Q: What does DD-RSH-CAM give for B on In's site in zinc-blende InP (F-43m)?
A: The only stable charge is 0.00 e.

Task: estimate the r²SCAN+rVV10//rev-vdW-DF2 result for Ir(Me-amd)(CO)2 adsorbed on Ir(111) (Me-amd: N,N'-dimethylacetamidinate) (remark: the same calculation in rev-vdW-DF2 missed its lab check).
Answer: adsorption energy (negative if bound) -3.96 eV and formation energy (against Ir(s), CH4(g), NH3(g), H2O(g) and H2(g)) 6.38 eV

Q: What does transition-state theory on optB88-vdW//r²SCAN+rVV10 give for the reaction aniline → NHPh* + H* (by N-H scission, opening one of the surface's Si-Si bonds) on dimerized Si(100)-(2×1) surface saturated with one H atom per dimer atom (at a gas pressure of 10 Pa, in a 1.18 nm² simulation cell) (remark: r2SCAN+rVV10 missed its lab check on sticking probabilities; the product can fall back, so it assumes a further step that takes 1 s; the saddle covers only part of the step)?
A: The log10 of the net rate per site in s⁻¹, ignoring competing reactions (150 °C) is -8.2, the log10 of the net rate per site in s⁻¹, ignoring competing reactions (250 °C) is -6.8, the log10 of the net rate per site in s⁻¹, ignoring competing reactions (350 °C) is -7.0 and the log10 of the net rate per site in s⁻¹, ignoring competing reactions (450 °C) is -7.8.

Q: What does PBEsol ΔSCF on r²SCAN+rVV10 geometries give for a C atom (in C6H6N; bonded to N and 2 C) of the adsorbed product of the step OH* + aniline → NHPh* + H2O on hydroxylated β-Ga2O3(010), with 5.8 terminal OH and 5.8 bridging OH per nm² (coverage 0.73 per nm²) (remark: its lab check passed, but had no case like this; the product may have lower forms)?
A: The core-level C 1s binding energy (from the vacuum level of the adsorbate-free surface, calibrated to one measured line) is 290.04 eV.

Task: estimate the r²SCAN-D4//ωB97X-D3(BJ) result for the gas-phase dissociative electron attachment e⁻ + TaCl4(OtBu) → TaCl3(OtBu) + Cl⁻ (remark: not checked against measurements).
Answer: thermochemical threshold energy at 0 K 0.46 eV

Q: What does harmonic transition-state theory on optB88-vdW//rev-vdW-DF2 give for the dissociation of adsorbed CH3CCH into adsorbed CH2CCH and H on Cu(111) (remark: the same calculation in rev-vdW-DF2 missed its lab check on barriers)?
A: The log10 of the forward rate constant in s⁻¹ (200 °C) is -1.5, the log10 of the forward rate constant in s⁻¹ (300 °C) is 1.0, the log10 of the forward rate constant in s⁻¹ (400 °C) is 2.7, the log10 of the backward rate constant in s⁻¹ (300 °C, per site at unit coverages) is 6.7 and the log10 of the reaction probability per collision from the gas (300 °C) is -5.2.

Q: What does HSE06 + Boltzmann transport with a constant mean free path give for Y2Ir3Si5 (Ibam) (at the r2SCAN equilibrium geometry, lattice constants ordered c < a < b) (remark: the same calculation in r2SCAN missed its lab check)?
A: The ordinary weak-field Hall coefficient at 295 K (negative if electron-like) (field along a) is 4.52 ×10⁻¹⁰ m³/C, the ordinary weak-field Hall coefficient at 295 K (negative if electron-like) (field along b) is -3.26 ×10⁻¹⁰ m³/C, the ordinary weak-field Hall coefficient at 295 K (negative if electron-like) (field along c) is 5.80 ×10⁻¹⁰ m³/C and the ordinary weak-field Hall coefficient at 295 K (negative if electron-like) (averaged over directions) is 2.35 ×10⁻¹⁰ m³/C.

Task: estimate the PBEsol + non-self-consistent spin-orbit coupling on rescaled r²SCAN geometries result for a freestanding 0.67-nm-thick (111)-oriented thin film of Ta (Im-3m) (7 monolayers, 300 K, transport along [1-21]) (remark: not checked against measurements; functionals differ widely on its moments).
Answer: ballistic conductance per width (Fermi level shifted by -0.2 eV) 6.47 G₀/nm, ballistic conductance per width (Fermi level shifted by -0.1 eV) 6.44 G₀/nm, ballistic conductance per width (Fermi level shifted by +0.1 eV) 5.04 G₀/nm and ballistic conductance per width (Fermi level shifted by +0.2 eV) 4.46 G₀/nm